Calculated properties

cubic FRb (space group Fm-3m), (001) surface, 16.4 Å thick film
functional: RPBE
ionization energy: 5.51 eV

Fe2Ni3 (space group C2/m), (100) surface, 10.8 Å film
functional: PBEsol
magnetic moment per atom: 1.51 Bohr magnetons per atom

rhombohedral I6PbSn (space group R3), ultrathin sheet, 1-layer slab
functional: HSE06@PBE
calculated Eg (direct): 1.643 eV

trigonal In2NP (space group P3m1), (11-20) surface, 9.7 Å thick film
functional: HSE03
calculated bandgap energy: 0.57 eV